Calculated properties

formula & symmetry & method & wavenumber ν̃ of the most intense IR line [cm^-1] & IR intensity of the most intense mode [km/mol] & total infrared absorption intensity [km/mol] & highest longitudinal-optic (LO) polar mode frequency [cm^-1] \\
\hline
Sr4SeS3 & C2/m & r²SCAN+rVV10 and r²SCAN & 187 & 722 & 2488 & 279 \\
La5O2NS4 & C2/m & r²SCAN & 402 & 1369 & 10563 & 532 \\
La3MoO7 & P212121 & r²SCAN+U and HSE06 & 222 & 1182 & 13298 & 783 \\
diindium pentatelluride & I4/m & r²SCAN+rVV10 and r²SCAN & 98 & 958 & 1615 & 175 \\
Y2GeO5 & Pnma & r²SCAN & 330 & 1558 & 6242 & 839 \\
Ruddlesden-Popper barium orthostannate & - & r²SCAN & 263 & 1505 & 5068 & 664 \\
Sb2TeSe2 & R3m & r²SCAN+rVV10 and r²SCAN & 68 & 3542 & 4002 & 195 \\
tricalcium uranate & P21/c & r²SCAN & 502 & 1309 & 8063 & 700 \\
K2Co(SeO4)2·2H2O & P-1 & r²SCAN+U and HSE06 & 3403 & 2052 & 10500 & 3589 \\
In3(PO4)2 & I-43d & r²SCAN & 1037 & 3309 & 10233 & 1112 \\
In2Ti2O7 & C2/m & r²SCAN & 629 & 2860 & 13421 & 979 \\
SrDy2S4 & Pnma & r²SCAN & 186 & 1174 & 3279 & 352 \\
weberite-type Na2NiAlF7 & - & r²SCAN+U and HSE06 & 615 & 506 & 2629 & 713 \\
BaCu2(AsO4)2 & P21/c & r²SCAN and HSE06 & 773 & 1369 & 6997 & 880 \\
CaPdIrO6 & P-31c & r²SCAN and HSE06 & 508 & 5362 & 8840 & 685 \\
Sc2MoO6 & P42/mnm & r²SCAN & 264 & 5222 & 16829 & 789 \\